Simulation summary

r2SCAN-L gives MgPdF6 (space group No. 225) a volume dependence of ¹⁹F nuclear shielding, Δσ/(ΔV/V) of -1.47 ppm per % and a largest span Ω of the ¹⁹F magnetic shielding tensor of 96 ppm.